1. β-HgS, Pb replacing Hg, 1 in 16: MACE-MPA-0 (machine-learned potential) substitution energy -0.22 eV